Calculated properties

According to r2SCAN on HSE06 geometries, the point defect V_Si in Si (charge +1, spin 1/2, about D2d symmetry, nucleus: Si with 4 Si at 2.35 to 2.41 Å, 3.95 Å from the atom with the most spin, mean of 4 alike) (remark: the ground state is unsure; may not be the lowest state of this charge; not fully relaxed; not the lowest state that a search found) has a spin density integrated over the atom's Voronoi cell of 0.006 electrons.